Computed values

Task: estimate the r2SCAN result for F diffusion along the Σ7 (321)[-111] symmetric tilt grain boundary in bcc Mo (remark: this method missed its lab check).
Answer: fluorine interstitial migration energy in the [-111] direction 0.46 eV and fluorine interstitial migration energy in the [1-45] direction 2.57 eV

Task: estimate the RPBE result for F migration along the hcp Ru (11-22)[1-100] symmetric tilt GB (remark: the same calculation in r2SCAN missed its lab check).
Answer: fluorine interstitial migration energy in the [1-100] direction 1.32 eV and fluorine interstitial migration energy in the [11-2-3] direction 0.62 eV

Task: estimate the PBEsol result for F migration along the N-terminated Cu(111)/TiN(111) coincidence interface (matched at 4:3 surface cells, rotated by 30°, TiN strained by -2.4% and -2.4%) (remark: the same calculation in r2SCAN missed its lab check; an idealized interface; some host atoms leave their sites in the lowest form).
Answer: fluorine interstitial migration energy in the [-101] direction 0.46 eV and fluorine interstitial migration energy in the [1-21] direction 0.46 eV